Computed values

At the r²SCAN level, plutonium niobium carbide (PuNbC2) in I41/amd shows a magnetic moment of 0.0 μB/atom. At the r²SCAN+rVV10 level, rubidium rhenium bromide (RbRe3Br10) in C2/m shows a magnetic moment of 0.0 μB/atom. According to r²SCAN, cesium sodium titanium fluoride (Cs2NaTiF6) in Fm-3m has a magnetic moment of 0.1 μB/atom. According to r²SCAN, gadolinium titanium boride (GdTi2B6) in P6/mmm has a magnetic moment of 0.8 μB/atom. At the r²SCAN level, Pt3SbSe5 in R3 shows a magnetic moment of 0.0 μB/atom. At the r²SCAN level, Re2SiC in P63/mmc shows a magnetic moment of 0.0 μB/atom. According to HSE06, Sr2CuO2F2 in I4/mmm has a magnetic moment of 0.0 μB/atom. At the r²SCAN level, La2InAlO6 in R-3 shows a magnetic moment of 0.0 μB/atom. According to r²SCAN+rVV10, lithium copper titanium bromide (LiCuTiBr6) in P1 has a magnetic moment of 0.0 μB/atom. At the r²SCAN+rVV10 level, W3Mo2Te6Cl6 in P31m shows a magnetic moment of 0.0 μB/atom. At the r²SCAN+U level, Sr2ZnMoO6 in P21/c shows a magnetic moment of 0.0 μB/atom. At the r²SCAN level, strontium chromium tungsten oxide (Sr2CrWO6) in I4/mmm shows a magnetic moment of 0.2 μB/atom. According to PBE, CaHf(BO3)2 in R-3c has a magnetic moment of 0.0 μB/atom. At the r²SCAN level, intermetallic CaY4Ni2Bi in I4/mcm shows a magnetic moment of 0.0 μB/atom. At the r²SCAN level, titanium iron cobalt silicide (TiFeCo4Si2) in I41/amd shows a magnetic moment of 1.0 μB/atom. According to r²SCAN+rVV10, Na2Hg(OH)2 in I4/mmm has a magnetic moment of 0.0 μB/atom.